Compound  Space group  Functional  Result
monoclinic Ni3 Pt4 Rh2  C2/m  r²SCAN  Ni–Pt nearest-neighbor distance 2.62 Å; Rh–Pt nearest-neighbor distance 2.62 Å
tetragonal Pd12 Ta1 Y3  P4/mmm  r²SCAN  distance between nearest palladium atoms 2.74 Å; Ta–Pd nearest-neighbor distance 2.74 Å; Y–Pd nearest-neighbor distance 2.85 Å
rhombohedral Ac2 O6 Pb1 Sr1  R3  r²SCAN  Pb–O nearest-neighbor distance 2.18 Å; Sr–O nearest-neighbor distance 2.41 Å; Ac–O nearest-neighbor distance 2.46 Å
monoclinic Ga4 In5 Sn1  Cm  r²SCAN  distance between nearest gallium atoms 2.68 Å; In–Ga nearest-neighbor distance 2.89 Å; In–Sn nearest-neighbor distance 3.01 Å
Eu3Ti2O5  Immm  r²SCAN+U  Ti–O nearest-neighbor distance 1.97 Å; Eu–O nearest-neighbor distance 2.45 Å
cubic As1 Co1 V1  F-43m  r²SCAN  Co–As nearest-neighbor distance 2.38 Å; V–Co nearest-neighbor distance 2.38 Å
cubic ordered Nb3Ga0.5Al0.5  Pm-3  r²SCAN  distance between nearest niobium atoms 2.56 Å; Nb–Al nearest-neighbor distance 2.88 Å; Nb–Ga nearest-neighbor distance 2.90 Å
hexagonal Au2 Ca3 Pb3  P-62m  r²SCAN  Au–Pb nearest-neighbor distance 3.09 Å; Ca–Au nearest-neighbor distance 3.11 Å
rhombohedral Li1 O6 Os1 Sr3  R-3c  r²SCAN  Os–O nearest-neighbor distance 1.97 Å; Li–O nearest-neighbor distance 2.26 Å; Sr–O nearest-neighbor distance 2.48 Å
monoclinic Ge2 Sb1 Te3 Y6  C2/m  r²SCAN+rVV10  Y–Ge nearest-neighbor distance 2.86 Å; Y–Sb nearest-neighbor distance 3.01 Å; Y–Te nearest-neighbor distance 3.08 Å
Ta3CAs  Cmcm  r²SCAN  Ta–C nearest-neighbor distance 2.11 Å; Ta–As nearest-neighbor distance 2.62 Å
rhombohedral Au1 Ba8 Pt3  R-3m  r²SCAN+rVV10  Ba–Pt nearest-neighbor distance 3.11 Å; Ba–Au nearest-neighbor distance 3.23 Å
hexagonal Mg1 Ru1 Y1  P-62m  r²SCAN  Mg–Ru nearest-neighbor distance 2.69 Å; Y–Ru nearest-neighbor distance 2.98 Å
monoclinic Ba1 Te2  C2/m  r²SCAN+rVV10  distance between nearest tellurium atoms 2.97 Å; Ba–Te nearest-neighbor distance 3.50 Å
rhombohedral Ge2 Pd1 Y1  R-3m  r²SCAN  Pd–Ge nearest-neighbor distance 2.56 Å; Y–Ge nearest-neighbor distance 2.94 Å
monoclinic Au1 Ba2 N1 Zn1  P2_1/m  r²SCAN+rVV10  Zn–N nearest-neighbor distance 1.92 Å; Au–Zn nearest-neighbor distance 2.54 Å; Ba–N nearest-neighbor distance 2.59 Å